At the ωB97M-V//ωB97X-D3(BJ) level, gaseous CH3CF (remark: not checked against measurements) shows an adiabatic ionization energy of 8.97 eV.

According to PBE0-D3(BJ)//ωB97X-D3(BJ), gaseous FeOF2 (name: difluorooxoiron) (remark: not checked against measurements; a ground state's spin is unsure) has an adiabatic ionization energy of 11.56 eV.

At the PBE0-D3(BJ)//ωB97X-D3(BJ) level, gaseous TaF5(C2H4) (name: (ethylene)pentafluorotantalum) (remark: not checked against measurements; DFT may falsely share the charge between the ion's pieces) shows an adiabatic ionization energy (the cation is in loosely held pieces) of 10.04 eV.

At the ωB97M-V//ωB97X-D3(BJ) level, gaseous Re(NMe2) (name: (dimethylamido)rhenium) (remark: not checked against measurements; a ground state's spin is unsure) shows an adiabatic ionization energy of 6.95 eV.

According to ωB97M-V//ωB97X-D3(BJ), gaseous PHBr2 (name: dibromophosphine) (remark: not checked against measurements) has an adiabatic ionization energy of 9.40 eV, a vertical electron affinity of 0.00 eV, an adiabatic electron affinity of 1.56 eV and an anion vertical detachment energy of 3.78 eV.

At the CCSD(T)//ωB97X-D3(BJ) level, gaseous [CuF]2 (name: copper monofluoride dimer) (remark: not checked against measurements; a large triples correction) shows an adiabatic ionization energy of 8.43 eV.

At the ωB97M-V//ωB97X-D3(BJ) level, gaseous MoCl5(NMe3) (name: pentachloro(trimethylamine)molybdenum) (remark: not checked against measurements) shows an adiabatic ionization energy (the cation is in loosely held pieces) of 8.18 eV and a vertical electron affinity of 3.79 eV.

At the PBE0-D3(BJ)//ωB97X-D3(BJ) level, gaseous CHClI (name: chloroiodomethyl radical) shows an adiabatic ionization energy of 8.05 eV.

At the CCSD(T)//ωB97X-D3(BJ) level, gaseous [CuI]2 (name: copper monoiodide dimer) (remark: not checked against measurements) shows an adiabatic ionization energy of 8.75 eV and an adiabatic electron affinity (the anion is rearranged) of 1.42 eV.

At the r2SCAN-D4//ωB97X-D3(BJ) level, gaseous MoHF4 (name: tetrafluorohydridomolybdenum) (remark: not checked against measurements; lacks the spin-orbit correction) shows an adiabatic ionization energy (the cation is rearranged) of 9.58 eV.

According to B2GP-PLYP-D3(BJ)//ωB97X-D3(BJ), gaseous CFBr3 (name: tribromofluoromethane) (remark: not checked against measurements) has an adiabatic ionization energy (the cation is rearranged) of 10.26 eV, a vertical electron affinity of 0.39 eV, an adiabatic electron affinity of 1.38 eV and an anion vertical detachment energy of 2.80 eV.

At the B2GP-PLYP-D3(BJ)//ωB97X-D3(BJ) level, gaseous NiCp(allyl) (name: (allyl)(cyclopentadienyl)nickel) (remark: not checked against measurements) shows an adiabatic ionization energy (the cation is rearranged) of 7.21 eV and an adiabatic electron affinity of 0.08 eV.

According to r2SCAN-D4//ωB97X-D3(BJ), gaseous (CF3CO)2O (name: trifluoroacetic anhydride) has an adiabatic ionization energy of 10.63 eV.

At the CCSD(T)//ωB97X-D3(BJ) level, gaseous CN (name: cyano radical) shows an adiabatic ionization energy of 13.99 eV and an adiabatic electron affinity of 3.86 eV.

At the PBE0-D3(BJ)//ωB97X-D3(BJ) level, gaseous NbF5(PH3) (name: pentafluoro(phosphine)niobium) (remark: not checked against measurements; DFT may falsely share the charge between the ion's pieces) shows an adiabatic ionization energy (the cation is in loosely held pieces) of 9.61 eV.

At the B2GP-PLYP-D3(BJ)//ωB97X-D3(BJ) level, gaseous Ba(OH)2 (name: dihydroxobarium) (remark: not checked against measurements) shows an adiabatic ionization energy of 8.16 eV, a vertical electron affinity of 0.24 eV, an adiabatic electron affinity of 0.32 eV and an anion vertical detachment energy of 0.34 eV.

According to r2SCAN-D4//ωB97X-D3(BJ), gaseous pyrazine has an adiabatic ionization energy of 8.80 eV.

According to ωB97M-V//ωB97X-D3(BJ), gaseous NF2Cl (name: chlorodifluoroamine) (remark: not checked against measurements) has an adiabatic ionization energy of 11.16 eV and an adiabatic electron affinity (the anion is in loosely held pieces) of 2.27 eV.

According to ωB97M-V//ωB97X-D3(BJ), gaseous SnCl3(NCMe) (name: (acetonitrile)trichlorotin) (remark: not checked against measurements) has an adiabatic ionization energy of 6.70 eV.

According to r2SCAN-D4//ωB97X-D3(BJ), gaseous TiI (name: titanium monoiodide) (remark: not checked against measurements) has an adiabatic ionization energy of 6.90 eV and an adiabatic electron affinity of 1.01 eV.

At the ωB97M-V//ωB97X-D3(BJ) level, gaseous CoCl(OMe2) (name: chloro(dimethyl ether)cobalt) (remark: not checked against measurements) shows an adiabatic ionization energy of 7.20 eV.

At the CCSD(T)//ωB97X-D3(BJ) level, gaseous RhOF (name: fluorooxorhodium) (remark: not checked against measurements) shows an adiabatic ionization energy of 10.12 eV, a vertical electron affinity of 2.58 eV, an adiabatic electron affinity of 2.73 eV and an anion vertical detachment energy of 2.87 eV.

At the ωB97M-V//ωB97X-D3(BJ) level, gaseous Ru(tBu-dad) (name: (1,4-di-tert-butyl-1,4-diazabutadiene)ruthenium) (remark: not checked against measurements; a ground state's spin is unsure) shows an adiabatic ionization energy of 5.18 eV, a vertical electron affinity of 0.37 eV and an adiabatic electron affinity of 0.54 eV.

According to r2SCAN-D4//ωB97X-D3(BJ), gaseous SiMe2(OSiMe3)2 (name: octamethyltrisiloxane) has an adiabatic ionization energy of 8.64 eV.